Computed values

Formula, Space group, System, Functional, Result
Mo3ScCo8, P1, close pair, DFT (PBEsol), density of states within about 0.4 eV of the Fermi energy 1.064 states/eV per atom; spin polarization near the Fermi level 0.01 %; total spin magnetic moment of the cell 0.962 Bohr magnetons; maximum local spin moment 0.156 Bohr magnetons
BaIr2B2, I4/mmm, "neutral Ba vacancy, 25-atom cell", r²SCAN+rVV10, density of states within about 0.4 eV of the Fermi energy 0.288 states/eV per atom
La2O, P4/mmm, "C substituting for O, 1 in 8", HSE06 hybrid DFT, density of states within about 0.4 eV of the Fermi energy 0.718 states/eV per atom
Hf8TeSeS2, Imm2, -, r²SCAN+SOC, density of states within about 0.4 eV of the Fermi energy 0.417 states/eV per atom
KNi2Sb2P2, Immm, "Al atom occupying a Ni lattice site, 12.5% Al", revTPSS, density of states within about 0.4 eV of the Fermi energy 0.381 states/eV per atom
Ca2Pt3AlSi4, C222, "Ir substituting for Pt (4-fold site), 1 in 9", DFT (PBEsol), density of states within about 0.4 eV of the Fermi energy 0.385 states/eV per atom
Pd14ZnAs, Amm2, -, r²SCAN+rVV10, density of states within about 0.4 eV of the Fermi energy 1.027 states/eV per atom
Nb10Ga3Sn3, P1, "neutral Nb vacancy (next to 1 Ga, 2 Nb and 3 Sn), 32-atom cell", HSE06 hybrid DFT, density of states within about 0.4 eV of the Fermi energy 0.453 states/eV per atom